DFT-r2SCAN gives chalcopyrite cadmium silicon arsenide (I-42d) (temperature: 300, doping: 18) a peak thermoelectric power factor (PF) for holes along the most favourable axis at 300 K with a constant relaxation time of 10 fs of 12.7 μW/(cm K²) and a ratio of the maximum p-type power factor along the best axis to the worst-axis power factor at the same carrier concentration and 300 K of 1.0.